Calculated properties

Ag3Cu2 in R-3m, Zn substituting for Cu (next to 3 Ag and 9 Cu), 1 in 16
functional: BEEF-vdW
remark: doubtful: it includes the strain energy of another functional's geometry
substitutional energy: -0.3 eV

HfGa2-type TiAl2, Nb(Al) defect (next to 8 Al and 4 Ti), 1 in every 16 substituted
functional: PBEsol
substitutional energy: 0.8 eV

Mg3Pd2AuGa3 in P-62m, Cu substituting for Mg, 1 in 9
functional: SevenNet-l3i5 (machine-learned potential)
substitutional energy: 0.9 eV

Ca1 Cu3 Se3 in R-3, Sc(Ca) defect, 1 in every 4 substituted
functional: PET-OMat-S (machine-learned potential)
substitutional energy: -0.1 eV

A15 Mo3Sn in Pm-3n, Zr substituting for Mo, 1 in 24
functional: r²SCAN
substitutional energy: -0.8 eV

Ag1 Cu2 P1 S4 in Pmn21, Cd(Ag) defect, 1 in every 4 substituted
functional: PBEsol
substitutional energy: 0.5 eV

F1 La4 P3 in Cmmm, Se(P) defect (site 2 of 2), 1 in every 12 substituted
functional: r2SCAN+rVV10
remark: doubtful: the cells may differ in a second way, such as a distortion that only some of them made, so their differences needn't come from the stated change
substitutional energy: -0.9 eV

ZrTi2Pt9 in P4/mmm, Cr substituting for Ti, 1 in 4
functional: PBEsol
substitutional energy: 2.5 eV

Cu2 Ge1 K2 S4 in P2/c, Si(Ge) defect, 1 in every 4 substituted
functional: revTPSS
remark: doubtful: it includes the strain energy of another functional's geometry
substitutional energy: -1.0 eV

L12 MnNi3 in Pm-3m, Li(Ni) defect, 1 in every 24 substituted
functional: TM
remark: doubtful: it includes the strain energy of another functional's geometry
substitutional energy: 0.8 eV

Co1 Ni3 Pt4 Si8 in Pm, Zn(Pt) defect (site 1 of 4), 1 in every 8 substituted
functional: PBEsol
substitutional energy: 2.3 eV

CaF2-type cobalt disilicide, Cd(Co) defect, 1 in every 16 substituted
functional: r²SCAN
substitutional energy: 3.8 eV